Calculated properties

compound; case; theory; remark; result
hexagonal germanium dioxide; F_O–V_O pair, defect charge of +1; r2SCAN; such values missed their lab check; "initial-state chemical shift of the germanium 2p binding energy for one atom 3.3 Å from the centre of the defect, referenced to the perfect lattice 0.67 eV; initial-state chemical shift of the oxygen 1s binding energy for one atom 3.4 Å from the centre of the defect, referenced to the perfect lattice 0.56 eV; initial-state chemical shift of the oxygen 1s binding energy for one atom 3.5 Å from the centre of the defect, referenced to the perfect lattice 0.49 eV; initial-state chemical shift of the oxygen 1s binding energy for one atom 3.7 Å from the centre of the defect, referenced to the perfect lattice 0.81 eV; initial-state chemical shift of the oxygen 1s binding energy for one atom 4.0 Å from the centre of the defect, referenced to the perfect lattice 0.89 eV; initial-state chemical shift of the oxygen 1s binding energy for one atom 4.1 Å from the centre of the defect, referenced to the perfect lattice 0.69 eV"
(Ga, P):Hf0.5Zr0.5O2, antipolar orthorhombic Pbca, Ga/(all cations) = 6.25%, P/(all cations) = 6.25%; σ = 0, single SQS configuration, Hf14Zr14Ga2P2O64; r²SCAN+rVV10; not checked against measurements; ΔE relative to the polar Pca2_1 phase 25.9 meV per formula unit
amorphous In-Ga oxide (In:Ga = 1:5); "O atom (bonded to 1 In and 2 Ga; 2.78 Å from the defect) at an O vacancy (charge +2; the missing O was bonded to 3 Ga; nearest metals Ga at 1.7 Å, Ga at 2.1 Å, Ga at 2.2 Å, Ga at 2.5 Å and Ga at 3.3 Å)"; r2SCAN; "not checked against measurements; a learned potential made the glass; without the cell's charged background, about 0.2 eV higher per unit of positive charge; with the core hole its sign may differ"; "O 1s binding energy shift without final-state effects, relative to the O average in the defect-free film -0.74 eV; initial-state O 1s core-level shift (CLS) from the same atom's binding energy in the pristine structure 0.12 eV"
adsorbate-free Rh(111) surface; ordered monolayer of the amine C10H6F17N (R-NH2 → RNH2*, R = 1H,1H,2H,2H-perfluorodecyl), surface density 2.68 molecules per nm², 1 in each cell; rev-vdW-DF2; "this kind of calculation missed its lab check; such tilts were far too large"; tail tilt angle θ from the surface normal 50 °